| Formula | Space group | Theory | Remark | Result |
|---|---|---|---|---|
| Nd₂O₂Se (neodymium oxyselenide) | P3̄m1, no. 164 | r²SCAN | 4f moments left out | magnetization M 0.00 μB per atom |
| Tl₂NiCoCl₆ | P4/mmm, no. 123 | r2SCAN+U+rVV10 | - | largest local moment 2.62 μB; spontaneous magnetization 0.00 T; lowest energy among non-FM spin configurations, referenced to FM -110 meV per magnetic atom |